Calculated properties

| crystal | symmetry | system | theory | remark | result |
|---|---|---|---|---|---|
| tetragonal (P42/nmc) phase of HfO2 doped with La on 6.25% of cation sites, with 1.56% of the O sites vacant for charge compensation | - | lattice-matched to the polar phase's (111) plane under -1% biaxial strain, own minimum-energy orientation, cation disorder from a single Hf30La2O63 SQS | HSE06 on r2SCAN+rVV10 geometries | not checked against measurements; the tetragonal cell is distorted, and is tetragonal only on average | highest filled level relative to the polar Pca21 film's (aligned at the anions) 0.02 eV; lowest empty level relative to the polar Pca21 film's (aligned at the anions) 0.77 eV |
| In-Ga-O in the amorphous phase (In:Ga at. ratio 1:5) | - | 60 Ga atoms, no defects, quench #5 | r2SCAN | not checked against measurements; a learned potential made the glass | mean initial-state Ga 1s binding-energy shift (of the 34 bonded to 4 O, relative to the mean of all) 0.03 eV; mean initial-state Ga 1s binding-energy shift (of the 25 bonded to 5 O, relative to the mean of all) -0.05 eV |
| amorphous Ga-Zn oxide (Ga:Zn = 1:1) | - | O atom (of a hydroxyl; neighbours Zn at 1.92 Å (which has 4 O), Zn at 2.11 Å (4 O), Zn at 2.21 Å (4 O); H at 0.976 Å; 0.98 Å from the defect) at interstitial H (charge +1; as a hydroxyl; nearest metals Zn at 2.4 Å, Zn at 2.4 Å, Zn at 2.4 Å, Zn at 2.7 Å and Ga at 2.7 Å) | r2SCAN ΔSCF | a learned potential made the glass; without the cell's charged background, about 0.2 eV higher per unit of positive charge | core-level O 1s binding-energy shift (relative to its element's mean in the defect-free film) 1.61 eV |
| the reaction Al(CH3)2Cl* → Al(CH3)2* + Cl* on Al/Ir-terminated IrAl(110) precovered with 2.9 PF3 per nm² | - | 1.02 nm² cell | RPBE//rev-vdW-DF2 | no saddle was found on the path | energy of the proposed path's top relative to the gas-phase reactant 0.33 eV |
| amorphous multicomponent oxide with In, Ga and Zn cations in a mole ratio of 4:1:1 | - | O atom (of a hydroxyl; neighbours In at 2.20 Å (which has 6 O), In at 2.21 Å (6 O), In at 2.38 Å (5 O); H at 0.967 Å; 0.97 Å from the defect) at interstitial H (charge +1; as a hydroxyl; nearest metals In at 2.6 Å, In at 2.7 Å, In at 2.7 Å, In at 3.0 Å and In at 3.1 Å) | LAK on r2SCAN geometries | such values missed their lab check; a learned potential made the glass | quadrupole coupling C_Q of ¹⁷O -6.80 MHz; field-gradient asymmetry η 0.48 |
| Ge | Fd-3m | ordered alloy with Mg substituting for 1 of 16 Ge atoms, neutral Ge15Mg supercell, space group F-43m, uniaxial tension along [111], all other stress components relaxed | HSE06 on r2SCAN geometries | on a coarse k-mesh that may miss the band edges | band gap (from the highest filled to the lowest empty level, so zero if the guest adds carriers, at r2SCAN's highest stress) 0.00 eV |
| Ge wet-etch step modeled by Ge-Ge cleavage of the GeH2(GeH3)-GeH3 cluster with F⁻(aq) | - | +1 explicit H2O, [etchant] = 1 M, direct attack, no adduct formed | ωB97M-V/SMD//B3LYP-D4 | this method missed its lab check; no saddle was found, so a constrained structure stands in for it; in ωB97M-V/SMD it lies below a neighboring minimum, so is no barrier from that side; with so few waters the separated reactants lie too high, so the etchant seems too reactive | Gibbs energy of the first transition state relative to the separated reactants (Ge-F forms and Ge-Ge breaks, 25 °C) 93.4 kJ/mol |
| β-Si3N4 | - | vanadium incorporated on the Si sublattice, charge 0, spin 1/2, about Cs symmetry, nucleus: Si with 4 N at 1.72 to 1.74 Å, 3.05 Å from the atom with the most spin, mean of 2 alike | HSE06 | - | net spin on the atom (in its Voronoi cell) 0.005 electrons; net s spin on the atom (in its PAW sphere) 0.002 electrons; net p spin on the atom (in its PAW sphere) 0.002 electrons; net d spin on the atom (in its PAW sphere) 0.001 electrons |
| In-Zn-O in the amorphous phase (In:Zn at. ratio 1:2) | - | Zn atom (bonded to 4 O; 3.81 Å from the defect) at an O vacancy (charge 0; the missing O was bonded to 1 In and 3 Zn; nearest metals Zn at 1.6 Å, In at 1.6 Å, Zn at 2.2 Å, Zn at 2.8 Å and In at 3.3 Å) | LAK on r2SCAN geometries | such values missed their lab check; a learned potential made the glass; it may ionize in a larger cell | quadrupole coupling C_Q of ⁶⁷Zn -10.9 MHz |
| the gas-phase ligand exchange Ti(CH3)2CpCl + Al(CH3)3 → Ti(CH3)3Cp + Al(CH3)2Cl | - | - | transition-state theory with Eckart tunneling on ωB97M-V//ωB97X-D3(BJ) | not checked against measurements; overstated, as the saddle lies below the reactants | log10 of the rate constant in cm³ molecule⁻¹ s⁻¹ (100 °C, high-pressure limit) -12.8; log10 of the rate constant in cm³ molecule⁻¹ s⁻¹ (200 °C, high-pressure limit) -13.0; log10 of the rate constant in cm³ molecule⁻¹ s⁻¹ (300 °C, high-pressure limit) -13.4; log10 of the rate constant in cm³ molecule⁻¹ s⁻¹ (400 °C, high-pressure limit) -13.7 |
| fluorinated bixbyite In2O3(111), with 3.4 bridging F per nm² | - | recoil ejection of O from the surface, kick along the outward normal to the O atom, which has 4 O-In bonds to the surface and lies 1.83 Å below the highest atom, 1.78 nm² cell at 0 K | PBEsol on r2SCAN geometries | not checked against measurements | frozen-atom removal energy (to take neutral O far away with every atom frozen) 6.58 eV |
| reaction SiHF2-SiH3 + NH2O⁻ (Si-Si cleavage, aqueous, Si cluster model) | - | 3 additional explicit H₂O, etchant at 1 mol L⁻¹, associative reaction path | DLPNO-CCSD(T)/CBS//B3LYP-D4 plus ωB97M-V/SMD solvation | this method missed its lab check; the change with temperature is unreliable | log10 of the Eyring rate per bond in s⁻¹ (80 °C, 1 mol/L of etchant) 3.8 |
| (101) face of α-cristobalite (SiO2) bearing 4.9 single silanols (≡Si–OH) per square nanometre | - | reaction O-B(OEt)2* + H2O → O-B(OH)(OEt)* + EtOH (co-reactant's ligand exchange; following O-H* + B(OEt)3 → O-B(OEt)2* + EtOH; the grafted B is bonded to one O of the surface), lateral cell size 1.63 nm² | r2SCAN+rVV10 | - | lower bound on the transition state's imaginary frequency 702 cm-1 |
| alpha-Al2O3 | - | H_{i}-Si_{Al} complex, spin-polarized, total moment 0 μB at charge state +2 and 1 μB at charge state +1 | HSE06 | it has rearranged away from the named sites; one charge is never the lowest (negative U); the pair isn't bound at some charges; one vibration describes it poorly; from an extrapolated curve; such values missed their lab check | Huang Rhys factor (charge +1, from the geometry of charge +2) 56 |
| Ni | Fm-3m | type A step (close-packed edge, {100}-type riser) between (111) terraces, vicinal model: unreconstructed (223), single-height steps, terrace width = 9.9 Å | r2SCAN+rVV10 on rescaled PBEsol geometries | this method missed its lab check | step formation energy per period 473 meV; step formation energy per length 192.8 meV/Å |
| In-Ga-O in the amorphous phase (In:Ga at. ratio 1:1) | - | O atom (bonded to 4 In at 2.07 to 2.28 Å), no defects, quench #7 | r2SCAN with semicore states | such values missed their lab check; a learned potential made the glass | quadrupole coupling C_Q of ¹⁷O -2.76 MHz |